Within r2SCAN+rVV10, LaOS (space group Cmce) is found to have a shear modulus G of 44 GPa and a Young modulus of 115 GPa. Within PBEsol, GaTiSi (space group Cmcm) is found to have a shear modulus G of 91 GPa and a Young modulus of 222 GPa. Nb3Mo (space group Fm-3m) was studied in r2SCAN, where its shear modulus G equals 28 GPa and its Young modulus equals 79 GPa. SnGeO4 (space group I41md) was studied in r2SCAN+rVV10, where its shear modulus G equals 106 GPa and its Young modulus equals 275 GPa. stannite copper cadmium tin sulphide was studied in r2SCAN, where its shear modulus G equals 26 GPa and its Young modulus equals 69 GPa. Sb2AsTe (space group R-3m) was studied in r2SCAN+rVV10, where its shear modulus G equals 11 GPa and its Young modulus equals 31 GPa. AgTlO<sub>2</sub> (space group R-3m) was studied in r2SCAN, where its shear modulus G equals 18 GPa and its Young modulus equals 50 GPa. Ni2FeSbO6 (space group R3) was studied in r2SCAN+U, where its shear modulus G equals 93 GPa and its Young modulus equals 241 GPa. Within r2SCAN, octalithium silicate (space group P6<sub>3</sub>cm) is found to have a shear modulus G of 62 GPa and a Young modulus of 149 GPa. Within r2SCAN, Sn<sub>6</sub>Mn<sub>6</sub>Ho (space group P6/mmm) is found to have a shear modulus G of 50 GPa and a Young modulus of 119 GPa. Within r2SCAN+U, CoNdCaO<sub>4</sub> (space group I4mm) is found to have a shear modulus G of 104 GPa and a Young modulus of 261 GPa. Within r2SCAN, Sc3PbB (space group Pm-3m) is found to have a shear modulus G of 72 GPa and a Young modulus of 168 GPa. magnesium orthotellurate (space group R-3) was studied in r2SCAN+rVV10, where its shear modulus G equals 78 GPa and its Young modulus equals 198 GPa. Ni<sub>3</sub>CuO<sub>6</sub> (space group P-1) was studied in r2SCAN, where its shear modulus G equals 48 GPa and its Young modulus equals 125 GPa. Within r2SCAN+rVV10, Ag<sub>2</sub>BaKTe<sub>4</sub> (space group I4mm) is found to have a shear modulus G of 16 GPa and a Young modulus of 42 GPa. Within r2SCAN+rVV10, GaCdAgTe<sub>3</sub> (space group Cc) is found to have a shear modulus G of 16 GPa and a Young modulus of 42 GPa. Within r2SCAN, BeZr<sub>2</sub>As (space group P2<sub>1</sub>/m) is found to have a shear modulus G of 95 GPa and a Young modulus of 233 GPa. Ga<sub>4</sub>P<sub>3</sub>N (space group Amm2) was studied in r2SCAN+rVV10, where its shear modulus G equals 61 GPa and its Young modulus equals 152 GPa. GaHf<sub>3</sub>C (space group Cmcm) was studied in r2SCAN, where its shear modulus G equals 111 GPa and its Young modulus equals 269 GPa. CsRbSnS3 (cesium rubidium tin sulfide) (space group C2/m) was studied in r2SCAN+rVV10, where its shear modulus G equals 7 GPa and its Young modulus equals 19 GPa. Zr<sub>3</sub>Se (space group P4<sub>2</sub>/n) was studied in r2SCAN+D4, where its shear modulus G equals 55 GPa and its Young modulus equals 143 GPa. Within r2SCAN, Ni<sub>5</sub>Ge (space group Cmme) is found to have a shear modulus G of 81 GPa and a Young modulus of 216 GPa. Te<sub>2</sub>SeO<sub>7</sub> (space group Pmn2<sub>1</sub>) was studied in r2SCAN+rVV10, where its shear modulus G equals 20 GPa and its Young modulus equals 51 GPa. Within r2SCAN, ZnRu<sub>3</sub>Nb<sub>2</sub> (space group Cmmm) is found to have a shear modulus G of 101 GPa and a Young modulus of 266 GPa. Within r2SCAN, Sn<sub>6</sub>Mn<sub>6</sub>Sm (space group P6/mmm) is found to have a shear modulus G of 47 GPa and a Young modulus of 112 GPa. TaZr<sub>2</sub>Te<sub>6</sub> (space group C2/m) was studied in r2SCAN, where its shear modulus G equals 16 GPa and its Young modulus equals 38 GPa. Within r2SCAN, Al<sub>5</sub>CdBa<sub>5</sub> (space group P-6m2) is found to have a shear modulus G of 16 GPa and a Young modulus of 41 GPa. SnAuY<sub>2</sub> (space group Amm2) was studied in r2SCAN, where its shear modulus G equals 42 GPa and its Young modulus equals 108 GPa. beta-thorium disilicide was studied in r2SCAN, where its shear modulus G equals 51 GPa and its Young modulus equals 133 GPa. Within r2SCAN+rVV10, Rb<sub>2</sub>Se<sub>3</sub> (space group Cmc2<sub>1</sub>) is found to have a shear modulus G of 10 GPa and a Young modulus of 25 GPa. LaTl2Bi2 (space group Cmcm) was studied in r2SCAN+rVV10, where its shear modulus G equals 14 GPa and its Young modulus equals 37 GPa. rock-salt yttrium monoarsenide (space group Fm-3m) was studied in PBEsol, where its shear modulus G equals 55 GPa and its Young modulus equals 134 GPa.